## Ba2CaTeO6 (space group Fm-3m)
r2SCAN+rVV10 results
shear elastic modulus: 75 GPa
Young modulus: 187 GPa

## double perovskite LiBa2ReO6 (space group Fm-3m)
r2SCAN results
density: 6.99 g cm⁻³
energy above the lowest-energy combination of other phases: -89 meV atom⁻¹
cohesive energy: 5.62 eV/atom

## Ge₃WN₆ (space group P1̄), without spin polarization
r2SCAN results
average volume per atom: 10.9 Å³/atom

## Ga3ZrO6 (space group C2/m)
r2SCAN results
average volume per atom: 13.9 Å³/atom

## VCu₃P₂ (space group P4₂/mcm)
r2SCAN+rVV10 results
maximum magnetic moment on an individual atom: 0.91 Bohr magnetons
μ_0M_s: 0.00 T
abs(P(E_F)): 0.00 %
magnetic energy difference ΔE = E_other − E_FM (lowest-energy other order): -14 meV per magnetic atom

## CoSbF₆ (space group P1̄)
r2SCAN+U+rVV10 results
average volume per atom: 13.3 Å³/atom

## FeBe₂ (311) surface (space group Fd3̄m)
r2SCAN results
surface energy per unit area: 2.88 J/m²

## LaRh₂Al₅ (space group Immm)
r2SCAN results
bulk modulus K: 98 GPa

## CoNiPd2 (space group P4/mmm)
r2SCAN results
average volume per atom: 13.0 Å³/atom

## KBa₂SrCrTiRu₂O₁₂ (space group Cmme)
r2SCAN results
total magnetic moment per atom: 0.00 μB per atom

## Zr₃TaMoTc₃C₄ (space group P4mm)
r2SCAN results
density: 9.28 g cm⁻³
cohesive energy: 7.27 eV/atom
DOS at the Fermi level: 0.298 per eV per atom

## Nb₃Ag₅ (space group P2₁/m)
r2SCAN results
E_f: 0.02 eV/atom